monoclinic Cs2CrSe2S (space group C2/c, monoclinic) by r2SCAN+rVV10 => formation energy per atom -1.11 eV per atom
orthorhombic LaPd6Au5 (space group Immm, orthorhombic) by DFT (r2SCAN) => formation energy per atom -0.35 eV per atom
triclinic C26H12N4S2 (space group P-1, triclinic) by r2SCAN+rVV10 => formation energy per atom 0.17 eV per atom
hexagonal La2PdSb2 (space group P6_3mc, hexagonal) by r2SCAN+rVV10 => formation energy per atom -1.36 eV per atom
monoclinic La6Ga11TaO28 (space group C2, monoclinic) by DFT (r2SCAN) => formation energy per atom -2.75 eV per atom
NbFe8Al3 (space group P3m1) by DFT (r2SCAN) => formation energy per atom -0.08 eV per atom
body-centered cubic Sn by DFT (r2SCAN) => formation energy per atom 0.25 eV per atom; vs experimental value: Sn (grey tin, Fd-3m): formation enthalpy = -2.09 kJ/mol (298 K, relative to white tin)
Cu2AgAu3 (space group P4/mmm) by DFT (r2SCAN) => formation energy per atom -0.06 eV per atom
rhombohedral Na6AmO6 (space group R-3, rhombohedral) by DFT (r2SCAN) => formation energy per atom -1.88 eV per atom
PbCuInCl6 (space group P-31c) by r2SCAN+rVV10 => formation energy per atom -1.23 eV per atom
Y2MnRh3 (space group R-3m) by DFT (r2SCAN) => formation energy per atom -0.73 eV per atom
CuMnFeTe3 (space group P21/m) by r2SCAN+rVV10 => formation energy per atom -0.23 eV per atom
tetragonal Ti2Ni2PdPtAl2 (space group P-4m2, tetragonal) by DFT (r2SCAN) => formation energy per atom -0.75 eV per atom
cubic HoRuGa3 (space group Pm-3m, cubic) by DFT (r2SCAN) => formation energy per atom -0.64 eV per atom
monoclinic La8RuGa2 (space group C2/m, monoclinic) by DFT (r2SCAN) => formation energy per atom -0.33 eV per atom
rhombohedral Ta2CAs (space group R3m, rhombohedral) by DFT (r2SCAN) => formation energy per atom -0.60 eV per atom
cubic Ca2P (space group Fm-3m, cubic) by r2SCAN+rVV10 => formation energy per atom -1.08 eV per atom
CeCoCl6 (space group P-1) by r2SCAN+U+rVV10 => formation energy per atom -1.72 eV per atom
C5H6ClNO4S2 (space group P21/c) by r2SCAN+rVV10 => formation energy per atom -0.51 eV per atom
monoclinic LiUBrF4 (space group C2/m, monoclinic) by r2SCAN+U => formation energy per atom -3.34 eV per atom
monoclinic TbTaO4 (space group P2/c, monoclinic) by DFT (r2SCAN) => formation energy per atom -3.58 eV per atom
rhombohedral BiMoF6 (space group R-3, rhombohedral) by r2SCAN+U => formation energy per atom -2.65 eV per atom
orthorhombic La3CuO6 (space group Cmc2_1, orthorhombic) by DFT (r2SCAN) => formation energy per atom -2.89 eV per atom
Ir4Ge3Si (space group Pm) by DFT (r2SCAN) => formation energy per atom -0.43 eV per atom